ZrTiSi2 [Pmc21], -1% uniaxial strain along [001] by r²SCAN → largest Ti–ligand distance in the first coordination shell 2.799 Å, mean transverse strain ε_trans 0.271 %
Ti7NiSi8 [Pm, #6], +2.4% biaxial strain in the (001) plane by r²SCAN → largest Ti–ligand distance in the first coordination shell 2.778 Å, ε⊥ (normal to the (001) plane) -2.184 %
HfZrTi2O8 [Pm], +0.75% uniaxial strain along [010] by PBEsol → largest Ti–ligand distance in the first coordination shell 1.985 Å, mean transverse strain ε_trans -0.076 %
Ca2TiPtO6 [C2/m, #12], +1% biaxial strain in the (010) plane by PBEsol → largest Ti–ligand distance in the first coordination shell 2.013 Å, ε⊥ (normal to the (010) plane) -0.403 %
TiSi [Cmmm, #65], -2% uniaxial strain along [001] by PBEsol → largest Ti–ligand distance in the first coordination shell 2.776 Å, mean transverse strain ε_trans 0.722 %
HfTiO4 [Pmn21] by PBEsol → largest Ti–ligand distance in the first coordination shell 1.994 Å
TiNbN2 [P2/m, #10], -0.8% biaxial strain in the (001) plane by LDA → largest Ti–ligand distance in the first coordination shell 2.147 Å, ε⊥ (normal to the (001) plane) 0.736 %
TiTa2Al9 [Fmmm, #69], +1% biaxial strain in the (001) plane by PBEsol → largest Ti–ligand distance in the first coordination shell 2.883 Å, ε⊥ (normal to the (001) plane) -0.249 %
ordered TiSi0.5Ge0.5 [C2/m, #12], +1.2% biaxial strain in the (001) plane by PBE → largest Ti–ligand distance in the first coordination shell 3.140 Å, ε⊥ (normal to the (001) plane) -1.087 %
TiGe2O6 [C2, #5], +0.75% biaxial strain in the (001) plane by PBEsol → largest Ti–ligand distance in the first coordination shell 1.808 Å, ε⊥ (normal to the (001) plane) -0.222 %
Ti3VSi2Ge2 [Pmmm, #47], at 12 GPa by PBE → largest Ti–ligand distance in the first coordination shell 2.853 Å, volume change -8.001 %
TiPdSi2 [P21/m, #11], at 3 GPa by PBEsol → largest Ti–ligand distance in the first coordination shell 2.718 Å, volume change -1.914 %